When an extra Si atom in amorphous W4N (relaxed from the largest voids, mean over sites) is calculated with r2SCAN (remark: this method missed its lab check; a learned potential made the glass; some hops don't start from their lowest state; other atoms move most in some hops; single hops understate the barrier to diffusion), the energy barrier of the most facile single hop is 1.55 eV and the solution energy at the easiest hop's saddle against bulk Si is 1.95 eV.
We ran r2SCAN on Ir_i in amorphous Mo2C (atom relaxed after insertion at the largest voids, unweighted mean over sites) (remark: this method missed its lab check; a learned potential made the glass; other atoms move most in some hops; single hops understate the barrier to diffusion) and found that its energy barrier of the most facile single hop is 2.19 eV and its solution energy at the easiest hop's saddle against bulk Ir is 3.00 eV.
We ran RPBE on r2SCAN geometries on Ag_i in amorphous W4N (atom relaxed after insertion at the largest voids, unweighted mean over sites) (remark: the same calculation in r2SCAN missed its lab check; a learned potential made the glass; the glass settled further at some sites; single hops understate the barrier to diffusion) and found that its energy barrier of the most facile single hop is 2.33 eV and its solution energy at the easiest hop's saddle against bulk Ag is 4.17 eV.
When an extra Mo atom in amorphous TaB2 (relaxed from the largest voids, mean over sites) is calculated with PBEsol on r2SCAN geometries (remark: the same calculation in r2SCAN missed its lab check; a learned potential made the glass; other atoms move most in some hops; single hops understate the barrier to diffusion), the energy barrier of the most facile single hop is 2.82 eV and the solution energy at the easiest hop's saddle against bulk Mo is 2.95 eV.